Simulation summary

formula, space group, case, lab value, method, energy of formation [eV per atom]
K7CuF9, P4/mmm, -, -, r2SCAN meta-GGA, -2.76
RbPdF3, Pm-3m, -, -, DFT (PBE), -1.86
Cs2CuMnCl6, I4/mmm, -, -, DFT (PBE), -1.38
CdSc2O4, Fd-3m, -, -, DFT (PBE), -2.83
TbTaO4, P2/c, -, -, DFT (PBE), -3.26
K2Cd(N3)4, I-4, -, -, r2SCAN meta-GGA, 0.13
FeP2O6, I-42m, -, -, r²SCAN+U, -2.23
Ba3Lu2O5Cl2, I4/mmm, -, -, optB86b-vdW, -3.26
A-site-ordered perovskite NdCu3Fe4O12, -, -, -, r²SCAN+U, -1.62
V2NiH6, Immm, -, -, r2SCAN meta-GGA, -0.15
CsFeH3, P6_3/mmc, -, -, r2SCAN meta-GGA, -0.10
PrIn4Te5, R-3m, -, -, r2SCAN meta-GGA, -0.68
CdHfBr6, R3, -, -, HSE06+D3, -1.32
Hg5Cd2Se2I10, Amm2, -, -, DFT (PBE), -0.37
Ni(OH)4, Aea2, -, -, r²SCAN+U+rVV10, -0.87
TlCdBr3, Pnma, -, -, r²SCAN+rVV10, -1.03
Mg4P2Te, Fd-3m, -, -, r2SCAN meta-GGA, -0.88
strontium niobium oxynitride, Ima2, spin-paired calculation, -, r²SCANh, -2.56
tetragonal TlSe, I4/mcm, -, "formation enthalpy -14.65 kcal/mol, or -0.3176 eV/atom (298 K)", r²SCAN+rVV10, -0.37
ZnMnGe2N4, P21, -, -, r2SCAN meta-GGA, -0.36
cobalt metaborate, P2_1/c, -, -, r²SCAN+U, -2.23
TlSnS2, R-3m, -, -, r2SCAN meta-GGA, -0.43
NiAuSn2, P-3m1, -, -, r2SCAN meta-GGA, -0.20
NdMgNi4, F-43m, -, -, DFT (PBE), -0.32
PtTe2Br6, P-1, -, -, r²SCAN+rVV10, -0.38
SrLaNiO4, Cmmm, -, -, r2SCAN meta-GGA, -2.66
Mg(OH)2·H2O, P1, -, -, r²SCAN+D3, -1.55
TiFe2As, I4/mmm, -, -, DFT (PBE), -0.34
LuPt2Al, P63/mmc, -, -, r2SCAN meta-GGA, -1.27
EuAl3B, Pm-3m, -, -, r2SCAN meta-GGA, 0.21
Cs2Au4SbP, I-4m2, -, -, HSE06 hybrid DFT, -0.42
Sr2CaMgSi2, P4/nmm, -, -, LAK, -0.39